Computed values

hexagonal NaHgAs (P6_3/mmc) was studied in GGA-PBE, where its density ρ equals 6.29 g/cm^3, its signed distance to the hull of all other phases (positive above) equals 28 meV per atom, its atomisation energy per atom equals 1.66 eV atom⁻¹ and its DOS(EF) equals 0.05 per eV per atom.